Compound; Symmetry; Method; Static dielectric constant κ
W2MoSe6; P-6m2; r2SCAN and r2SCAN+rVV10; 11.7
Ag5PS4Cl2; Amm2, No. 38; r2SCAN; 12.6
SrLa5F17; P1, No. 1; r2SCAN; 14.0
BaCu(SO4)2; P-1, No. 2; r2SCAN and HSE06; 7.8
Mn3Cr2Ge3O12; Ia-3d; r2SCAN+U and HSE06; 13.6
BaSnSi3O9; P-6c2; r2SCAN; 7.5
BaAlTaO5; C2/c; r2SCAN; 19.1
gamma-calcium orthogermanate; -; r2SCAN; 7.8
Sc6TeO12; R-3, No. 148; r2SCAN; 17.8
LaYO2(CN2); P3m1, No. 156; r2SCAN; 12.4
Lu3Al5O12; Ia-3d; r2SCAN; 11.7
Sr2ZnSbAs; Cmc2_1, No. 36; r2SCAN and r2SCAN+rVV10; 16.8